Ni4N (space group P-43m); WC; density of states N(E) averaged over approximately E_F ± 0.2 eV 0.883 states/eV per atom
hexagonal ScV₂N₂Cl (space group #187); DFT-LDA; density of states N(E) averaged over approximately E_F ± 0.2 eV 0.669 states/eV per atom
cubic BaNbO₃, ε_biax = -3% in the (001) plane, all other strains zero; GGA-PBEsol; density of states N(E) averaged over approximately E_F ± 0.2 eV 0.223 states/eV per atom; strain energy 39.16 meV/atom; average in-plane stress (σ_xx + σ_yy)/2 (tensile > 0) -16.57 GPa
trigonal HfTiVN₃ (space group #156); r²SCAN; density of states N(E) averaged over approximately E_F ± 0.2 eV 0.481 states/eV per atom